Calculated properties

The reaction O-Al(iBu)2* + NH3 → O-Al(iBu)(NH2)* + isobutane (co-reactant's ligand exchange; following O-H* + Al(iBu)3 → O-Al(iBu)2* + isobutane; the grafted Al is bonded to one O and one OH of the surface) on (101) surface of α-cristobalite SiO2 with 4.9 Q³ silanols per nm² (cell area 1.63 nm²) was studied in HSE06-D3(BJ)//r2SCAN+rVV10 with a ωB97M-V cluster correction (remark: not checked against measurements), where its reaction energy (from the separated reactants to the separated products) equals -0.45 eV, its reaction energy (from the separated reactants to the adsorbed products, before desorption) equals -0.74 eV and its desorption energy of the gaseous product equals 0.29 eV.
The etch step (*N)(*O)2Si(NH2) + HF(g) + NH3(g) → (*N)(*O)SiF(NH2) + *OH + NH3(g) (HF breaking the Si-O back bond, with NH3 as the proton's relay) on a-Si2N2O (1.7 NH2 nm⁻², 3.4 OH nm⁻², 3.4 NH nm⁻²) (fourfold-coordinated Si, initially 1.63/1.64 Å from its O neighbors and 1.71/1.72 Å from its N neighbors, 1.63 Å bond dissociates, 1.18 nm² simulation cell) was studied in RPBE//r2SCAN+rVV10 (remark: not checked against measurements; its edge-sharing tetrahedra may be unusually reactive; one patch of a glass that a learned potential made; one site of one small amorphous model; the surface is metastable, as it has a lower form), where its reaction energy (from the separated reactants to the separated products) equals 0.13 eV and its reaction energy (from the separated reactants to the adsorbed products, before desorption) equals -0.27 eV.
Within RPBE//rev-vdW-DF2, the reaction SiH3CH3* → CH3* + SiH3* on Ni-terminated δ-Ni2Si(100) (axes b < a < c) precovered with 13.4 Si per nm² (supercell area of 1.05 nm²) (remark: not checked against measurements; the surface itself rearranges) is found to have a reaction energy (each species adsorbed separately) of -1.34 eV.
Within optB88-vdW//rev-vdW-DF2, SiH2I2* scission to SiHI2* + H* on Si-terminated IrSi (011) (axis convention b < a < c) precovered by 8.9 Cl nm⁻² (supercell area of 1.57 nm²) (remark: not checked against measurements; it may split as it lands) is found to have a reaction energy (each species adsorbed separately) of -0.74 eV.
Within r2SCAN+rVV10, the reaction Y-O + HCl → Y-Cl + H-O of one molecule with one Y-O bond in amorphous Y2O3 (mean over 3 typical bonds) (remark: this method missed its lab check on reaction energies; a learned potential made the glass; the search is unsure in glasses with a metal; at some sites the attacked bond doesn't fully break; at some sites it includes a lasting rearrangement of the glass) is found to have a reaction energy (from the free gas and the empty glass, negative if favourable) of -0.51 eV.
The reaction Ti-O + NH3 → Ti-NH2 + H-O of one molecule with one Ti-O bond in amorphous SrTiO3 network (at a single typical bond 1.78 Å long, where the attacked titanium has 4 Ti–O bonds and the leaving oxygen has 1 O–Ti and 3 O–Sr bonds, the reacting one at 99°, 108° and 133° to the others) was studied in r2SCAN on r2SCAN+rVV10 geometries (remark: the same calculation in r2SCAN+rVV10 missed its lab check on reaction energies; a learned potential made the glass; other bonds change too; the search is unsure in glasses with a metal; the attacked bond doesn't fully break), where its reaction energy (from the free gas and the empty glass, negative if favourable) equals 1.73 eV.
AlBrI2* dissociation to AlI2* + Br* on the (110) face of Al-terminated D0₂₃ (ZrAl3-type) ZrAl3 was studied in optB88-vdW//rev-vdW-DF2 (remark: this method puts whole depositions too far uphill), where its reaction energy (each species adsorbed separately) equals -0.12 eV.
Within rev-vdW-DF2, AlFI(ads) → AlF(ads) + I(ads) on Al-terminated NiAl(100) (remark: this method puts whole depositions too far uphill) is found to have a reaction energy (each species adsorbed separately) of -0.63 eV.
The reaction SiCl3* → SiCl2* + Cl* (further dissociation; following Si2Cl6 → SiCl3* + SiCl3*; the grafted Si is bonded to one Ge of the surface; SiCl3 = trichlorosilyl) on adsorbate-free Ge(100) reconstructed p(2×2) with buckled dimers (1.28 nm² supercell) was studied in RPBE//r2SCAN+rVV10 (remark: not checked against measurements), where its reaction energy equals 0.26 eV and its reaction energy (to the product, at the best site found) equals 0.07 eV.
MoCl4* + SiCl3* → MoCl3* + SiCl4* on Mo5Si3(110) (Si termination) was studied in RPBE//rev-vdW-DF2 (remark: this method puts whole depositions too far uphill; a bond is so stretched that an adsorbate may be little more than its pieces), where its reaction energy (each species adsorbed separately) equals -0.47 eV.
Within optB88-vdW//rev-vdW-DF2, the reaction Pt(CH3)3(Cp)* + H* → Pt(CH3)2(Cp)* + CH4* on Pt(111) (remark: this method puts whole depositions too far uphill; an adsorbate's ring lies on the surface, and has nearly left its metal) is found to have a reaction energy (each species adsorbed separately) of -2.14 eV.
CH3CH2CH3(ads) → CH3CH2CH2(ads) + H(ads) on Ti5Si3(0001) with mixed Si/Ti termination was studied in RPBE//rev-vdW-DF2 (remark: not checked against measurements; the program warned about an electronic state), where its reaction energy (each species adsorbed separately) equals -1.45 eV.